Calculated properties

PBE run on BaCuGaP2 [I-4m2, no. 119], strained +2.25% in shear between [100] and [001] finished: mean nearest-neighbor separation = 2.625 Å, min. Ga–1NN distance = 2.430 Å, maximum first-shell Ga–neighbour separation r_max = 2.492 Å
PBE run on InSbSeTe2, nanosheet, biaxially strained in plane by +1.5% finished: mean nearest-neighbor separation = 2.939 Å, geometric thickness (center to center of the outermost atoms) = 6.855 Å, min. Se–1NN distance = 2.855 Å, maximum first-shell Se–neighbour separation r_max = 2.855 Å
PBE run on AlI6InLi2 [Fm-3m, no. 225], at the lattice parameters of Li2ScInI6 finished: mean nearest-neighbor separation = 3.170 Å, average Al-site bond length (6 nearest neighbors) = 2.808 Å
PBEsol run on GeSi2O6 [C222], +1.6% biaxial strain in the (001) plane, other dimensions held finished: mean nearest-neighbor separation = 1.638 Å, min. Ge–1NN distance = 1.741 Å, maximum first-shell Ge–neighbour separation r_max = 1.741 Å